Calculations on Hf5Bi4 [#193] with r2SCAN+rVV10 yield a heat of formation of -0.14 eV per atom.

Calculations on VSbO5 [#15] with r2SCAN+rVV10 yield a heat of formation of -2.01 eV per atom.

With r²SCAN, we obtain for Fe3Co4Ga [#123] a heat of formation of -0.24 eV per atom.

With r²SCAN, we obtain for TlPb4Se5 [#139] a heat of formation of -0.60 eV per atom.

Calculations on Sr2AuTaO6 [#11] with r²SCAN yield a heat of formation of -2.52 eV per atom.

Calculations on Ni2V4O9 [#9] with r²SCAN yield a heat of formation of -2.26 eV per atom.

Calculations on Tl2SeCl6 [#225] with HSEsol yield a heat of formation of -0.69 eV per atom.

Calculations on Ca3Bi4O12 [#229] with r²SCAN yield a heat of formation of -1.57 eV per atom.

Calculations on C12A7 electride (Ca6Al7O16) with r²SCAN yield a heat of formation of -3.27 eV per atom.

Calculations on Mn6Co5Ga [Cmmm] with r²SCAN yield a heat of formation of -0.19 eV per atom.

Calculations on NiMnO2F2 [#65] with r2SCAN+U yield a heat of formation of -1.97 eV per atom.

Calculations on Nb4CoGe [P4/mcc] with PBEsol yield a heat of formation of -0.31 eV per atom.

Calculations on NaLa2IrO6 [#14] with r²SCAN yield a heat of formation of -2.51 eV per atom.

Calculations on HfGeTe3 [#62] with r2SCAN+D4 yield a heat of formation of -0.59 eV per atom.

Calculations on Y2GaAs [#63] with r²SCAN yield a heat of formation of -1.28 eV per atom.

Calculations on Nb4CuSi [#124] with r²SCAN yield a heat of formation of -0.28 eV per atom.